scandium titanium nitride Sc₇Ti₄N₁₂ (P1̄), (22̄1)-oriented surface by r2SCAN -> surface energy σ 1.3 J/m2
strontium magnesium nitride SrMg₂N₂ (P6₃/mmc), (202̄1)-oriented surface by r2SCAN (remark: may be polar) -> surface energy σ 1.2 J/m2
potassium cadmium phosphide KCd₄P₃ (R3̄m), (101̄7)-oriented surface by r2SCAN+rVV10 -> surface energy σ 0.6 J/m2
LiSr4B3P6 (Im-3m), (100) surface by r2SCAN -> surface energy σ 0.7 J/m2
AuCu3-type ScIn3 (Pm-3m), (110) surface by r2SCAN -> surface energy σ 0.8 J/m2
KAl₂GeAs(112̄0) surface (P3m1) by r2SCAN+rVV10 -> surface energy σ 0.7 J/m2
silver bismuth telluride AgBi₄Te₂ (P3m1), (0001)-oriented surface by r2SCAN+rVV10 -> surface energy σ 0.2 J/m2
calcium gadolinium cobalt arsenide CaGdCo₄As₄ (P4/mmm), (103)-oriented surface by r2SCAN -> surface energy σ 0.8 J/m2